Calculated properties

Formula	Space group	Case	Theory	¹¹B isotropic HFCC [MHz]	¹¹B anisotropic hyperfine constant b (A∥ = a + 2b) [MHz]	Nuclear quadrupole coupling constant of ¹¹B [MHz]	Voronoi spin population of the atom [electrons]
BN	F4̄3m	Si_B–V_B complex, charge +1, spin 3/2, about Cs symmetry, nucleus: B with 4 N at 1.52 to 1.57 Å, 4.13 Å from the atom with the most spin, mean of 2 alike	PBEsol on HSE06 geometries	-4.64	0.95	0.47	0.002